Simulation summary

crystal; functional; remark; log₁₀ of the rate coefficient in cm³ molecule⁻¹ s⁻¹ at 100 °C in the high-pressure limit; log₁₀ of the rate coefficient in cm³ molecule⁻¹ s⁻¹ at 200 °C in the high-pressure limit; log₁₀ of the rate coefficient in cm³ molecule⁻¹ s⁻¹ at 300 °C in the high-pressure limit; log₁₀ of the rate coefficient in cm³ molecule⁻¹ s⁻¹ at 400 °C in the high-pressure limit
the gas-phase silylation TaH3Cp2 + SiH4 → TaH3(SiH3)Cp + CpH; transition-state theory with Eckart tunneling on PBE0-D3(BJ)//ωB97X-D3(BJ); not checked against measurements; -42.3; -34.6; -30.1; -27.5
the gas-phase ligand exchange Pt(CH2CHCH2)2 + BH3 → PtH(CH2CHCH2) + BH2CH2CHCH2; transition-state theory with Eckart tunneling on ωB97M-V//ωB97X-D3(BJ); not checked against measurements; -18.5; -15.9; -14.5; -14.1
the gas-phase ligand exchange Ta(N(CH3)2)5 + SiH2Cl2 → Ta(N(CH3)2)4Cl + SiH2ClN(CH3)2; transition-state theory with Eckart tunneling on r2SCAN-D4//ωB97X-D3(BJ); "not checked against measurements; overstated, as the saddle lies below the reactants"; -19.3; -18.7; -18.3; -18.0
gas-phase ligand-exchange reaction TiI4 + GeH4 → TiHI3 + GeH3I; transition-state theory with Eckart tunneling on CCSD(T)//ωB97X-D3(BJ); "not checked against measurements; its basis overbinds saddles with such heavy atoms, so the barrier is probably too low"; -30.6; -26.7; -24.2; -22.4